First-principles data

AgP₂BiS₆ [P1̄], Ti atom occupying a Bi lattice site, substituted fraction x = 1/4 by DFT (r2SCAN) → total spin moment ms of the cell 1 μ_B, maximum atom-resolved spin moment 0.857 μ_B
Ba₄Bi₂S [C2/m], (010) surface plane, film 9.6 angstroms in thickness by hybrid DFT (HSE06) → CBM depth below vacuum 1.88 eV
calcium nitride bromide [R3̄m], (112̄0) surface plane, film 3.7 angstroms in thickness by DFT (PBEsol) → ionization potential 2.95 eV
Rh₅NiAl₄ [P4/mmm], (110) surface plane, film 4.2 angstroms in thickness by DFT (r2SCAN) → magnetic moment 0.21 μB/atom
RbKSe5 [Cm] by DFT-LDA (remark: doubtful: it includes the strain energy of another functional's geometry) → E_form -0.63 eV atom⁻¹
Heusler Co₂MnGa [Fm3̄m], Ni atom occupying a Ga lattice site, 25% Ni doping by PBEsol+DMFT → long-time d-shell moment in the paramagnet (maximum over sites) 3.162 μ_B, maximum short-time (τ = 0) d-shell moment 3.403 μ_B
high-temperature barium metasilicate, vanadium atom occupying a Si lattice site, substituted fraction x = 1/8 by DFT (r2SCAN) → calculated occupied-unoccupied gap 1.367 eV
La₃Co₂Ge₄ [C2/m], Si atom occupying a Ge lattice site (3-fold site), substituted fraction x = 1/12 by DFT-LDA → N(E) within ~0.4 eV of EF 0.663 states/eV per atom
Ca₂CuAu [Cmmm] by hybrid DFT (HSE06) → bulk modulus 40 GPa
Pt₈Ge [I4/mmm], (100) surface plane, film 4.1 angstroms in thickness by DFT (r2SCAN) → vacuum work function 5.15 eV
ordered Sn₀.₂Ge₀.₄Si₀.₄ [Imm2], neutral interstitial Ge, relative to the pure elements, supercell of 30 atoms by hybrid DFT (HSE06) (remark: doubtful: it includes the strain energy of another functional's geometry) → formation energy 3.65 eV
stannite-type CZTSe, Pd atom occupying a Cu lattice site, substituted fraction x = 1/8 by DFT (PBEsol) → ΔE_sub 0.56 eV